DFT results

compound, case, functional, result
intermediate complex on the reactant side of the transition state for the gas-phase insertion Al(CH3)2Cl + GeH2 → Al(GeH2Cl)(CH3)2, singlet, ωB97X-D3(BJ), S − S(separated reactants) at 298 K and 1 bar -168.6 J/(mol K); r(Al–H) for the extra bond linking the two reactants 1.74 Å; MBO(Al–H) for the additional bond between reactants 1 and 2 0.43; r(C–Ge) for the extra bond linking the two reactants 2.19 Å; MBO(C–Ge) for the additional bond between reactants 1 and 2 0.62; Hirshfeld fragment charge (first reactant) 0.02 e
encounter complex in the gas-phase protolytic reaction of Hf(CH3O)3F with CH3OH yielding Hf(CH3O)4 and HF, singlet, ωB97X-D3(BJ), S − S(separated reactants) at 298 K and 1 bar -158.2 J/(mol K); Hirshfeld fragment charge (first reactant) -0.19 e
precursor complex in the gas-phase ligand metathesis of MoO2Br2 with Ga(CH3)3 giving MoO2(CH3)Br and Ga(CH3)2Br, singlet, ωB97X-D3(BJ), S − S(separated reactants) at 298 K and 1 bar -157.3 J/(mol K); Hirshfeld fragment charge (first reactant) 0.14 e
the reactant complex of the gas-phase abstraction Ni(tmeda)Cl2 + O → Ni(CH3N(CH3)CH2CHN(CH3)CH3)Cl2 + OH, triplet; tmeda: tetramethylethylenediamine, ωB97X-D3(BJ), S − S(separated reactants) at 298 K and 1 bar -149.9 J/(mol K); r(Ni–O) for the extra bond linking the two reactants 1.75 Å; MBO(Ni–O) for the additional bond between reactants 1 and 2 0.98; Hirshfeld fragment charge (first reactant) 0.23 e; net unpaired spin population on the atoms from the first reactant 1.08
the reactant complex of the gas-phase protolysis Al(CH3)F2 + HF → AlF3 + CH4, singlet, ωB97X-D3(BJ), S − S(separated reactants) at 298 K and 1 bar -118.7 J/(mol K); Hirshfeld fragment charge (first reactant) -0.19 e
reactant complex of the gas-phase abstraction Ir(acac)3 + OH → Ir(CH3C(O)CHC(CH2)O)(acac)2 + H2O, doublet; acac: acetylacetonate, ωB97X-D3(BJ), S − S(separated reactants) at 298 K and 1 bar -122.1 J/(mol K); r(C–O) for the extra bond linking the two reactants 2.33 Å; MBO(C–O) for the additional bond between reactants 1 and 2 0.22; Hirshfeld fragment charge (first reactant) 0.17 e; net unpaired spin population on the atoms from the first reactant 0.23
encounter complex in the gas-phase protolytic reaction of Ti(OH)3I with H2O yielding Ti(OH)4 and HI, singlet, ωB97X-D3(BJ), S − S(separated reactants) at 298 K and 1 bar -145.6 J/(mol K); Hirshfeld fragment charge (first reactant) -0.16 e
exit-channel complex of the gas-phase NbCl5 + GeH3 → NbCl4 + GeH3Cl abstraction, doublet, ωB97X-D3(BJ), S − S(separated reactants) at 298 K and 1 bar -126.8 J/(mol K); Hirshfeld fragment charge (first reactant) -0.25 e; net unpaired spin population on the atoms from the first reactant 0.99
post-reaction complex for the gas-phase ligand metathesis PtF6 + SiCl4 → PtClF5 + SiCl3F, triplet, ωB97X-D3(BJ), S − S(separated reactants) at 298 K and 1 bar -122.5 J/(mol K); Hirshfeld fragment charge (first reactant) -0.50 e; net unpaired spin population on the atoms from the first reactant 1.04
reactant complex of Sb(N(CH3)2)3 + NH2 → Sb(CH3NCH2)(N(CH3)2)2 + NH3 (gas-phase abstraction), doublet, ωB97X-D3(BJ), S − S(separated reactants) at 298 K and 1 bar -118.9 J/(mol K); r(Sb–N) for the extra bond linking the two reactants 2.03 Å; MBO(Sb–N) for the additional bond between reactants 1 and 2 0.97; Hirshfeld fragment charge (first reactant) 0.17 e; net unpaired spin population on the atoms from the first reactant 1.00
the reactant complex of the gas-phase oxidative addition WCp2 + Cl2 → WCp2Cl2, triplet, ωB97X-D3(BJ), S − S(separated reactants) at 298 K and 1 bar -111.6 J/(mol K); Hirshfeld fragment charge (first reactant) -0.07 e; net unpaired spin population on the atoms from the first reactant 1.99
reactant complex of the gas-phase reaction HfCl4 + Si(OH)3(Si(OH)3) → Hf(Si(OH)3)Cl3 + SiCl(OH)3, "singlet; second reactant: a molecular model of an oxygen vacancy, which is an Si-Si bond; surface modeled: silica", ωB97X-D3(BJ), S − S(separated reactants) at 298 K and 1 bar -192.6 J/(mol K); r(Hf-O) for the shorter additional inter-reactant bond 2.29 Å; Hf-O Mayer bond index for the shorter of the additional bonds between the reactant fragments 0.36; Hf–O bond length for the longer additional bond between the two reactants 2.30 Å; bond order (Mayer) of the longer extra hafnium–oxygen bond joining the two reactants 0.36; Hirshfeld fragment charge (first reactant) -0.31 e